formula, symmetry, system, theory, result
PtPd2In, P4/mmm, "neutral Pd-on-In antisite, 32-atom cell", PBEsol+DMFT, highest long-lived on-site d-electron moment in the paramagnetic (PM) phase 0.065 Bohr magnetons; largest unscreened (instantaneous) d-shell local moment 0.755 Bohr magnetons
ordered NbSe0.25S2.75, "Pm, No. 6", -, r²SCAN+D3(BJ), electronic DOS in a window of about ±0.4 eV centered on the Fermi energy 0.224 states/eV per atom
YCu6Ge2, "P4/mmm, No. 123", "neutral copper-on-germanium antisite, periodic cell with 36 atoms", r2SCAN, electronic DOS in a window of about ±0.4 eV centered on the Fermi energy 0.327 states/eV per atom
Sc3Pd2NiSn3, "P-62m, No. 189", "neutral scandium self-interstitial, periodic cell with 27 atoms", vdW-DF-C09, electronic DOS in a window of about ±0.4 eV centered on the Fermi energy 0.498 states/eV per atom